Computed values

compound & method & volume [Å³/atom] \\
\hline
iodide of Millon's base (Hg$_2$NI) & r2SCAN meta-GGA & 28.6 \\